Calculated properties

Calculations on the vacancy–lutetium complex (v_O–Lu_Hf) in monoclinic HfO2 (space group P2_1/c, #14) (charge 0, spin 1/2, on the O site with 3 Hf at a mean 2.08 Å, about C1 symmetry, nucleus: Lu with 6 O at 2.13 to 2.27 Å, part of the defect, 4.05 Å from the atom with the most spin) with r2SCAN on HSE06 geometries (remark: the isotropic part lacks core polarization) yield a ¹⁷⁵Lu isotropic hyperfine coupling constant A_iso of 323 MHz and an anisotropic ¹⁷⁵Lu hyperfine constant b (A∥ = a + 2b) of 24.0 MHz. Calculations on ferroelectric orthorhombic (Pca2_1) Hf0.5Zr0.5O2(111) sandwiched between short-circuited Rh(111) electrodes (6 cation planes thick, ordered alloy, fcc Rh strained to fit the film, abrupt single-domain model, polarization counted from cubic fluorite, with 1 O added for each outermost cation at its top interface, polarized toward the top interface) with RPBE on r2SCAN+rVV10 geometries (remark: not checked against measurements) yield a through-thickness electric field in the film (positive along P, negative against it) of 4.8 MV/cm. With r2SCAN with a full core hole, we obtain for an O atom (neighbours Ga at 1.78 Å (which has 4 O), In at 2.04 Å (5 O), In at 2.13 Å (5 O)) in amorphous In-Ga-Zn-O (In:Ga:Zn = 1:3:2) (quenched structure 8, no defects, broadening of 1 eV, energy axis shifted so the ZnO peak matches experiment) (remark: not checked against measurements; a learned potential made the glass) a cross section at the 1st of 3 maxima in the O K-edge NEXAFS spectrum of 0.84 Mb, a σ_abs at O K-edge peak 2 of 3 of 0.77 Mb and an O K-edge absorption cross section at the 3rd of 3 peaks of 1.07 Mb. With DFT-LDA, we obtain for the perovskite modification of KTaO3 ((111) film strained biaxially by +2%, Cm symmetry, apc ≤ bpc ≤ cpc) (remark: not checked against measurements; functionals disagree on how polar it is) an average polar shift of Ta in the a direction of 0.006 Å, a mean polar displacement Δ_Ta along b of 0.006 Å and a mean Ta polar displacement along the c axis of 0.011 Å.